First-principles data

r2SCAN+rVV10 run on α-cristobalite SiO2(101) surface with 4.9 single silanol groups per nm², band of the Si-O stretch of OH bonded to Si (mixed with the motion of the slab's own bonds; 3 modes per cell) at the reacting site before the step Hf-O-H* + ZnEt2 → Hf-O-ZnEt* + C2H6 (earlier: HfCl4 binds at O-H and loses Cl as HCl, then H2O replaces the grafted group's Cl with OH, releasing HCl (three times)), 1.6 nm² surface cell (remark: not checked against measurements) finished: IR band intensity per simulation cell (electric field along the surface normal) = 140 km/mol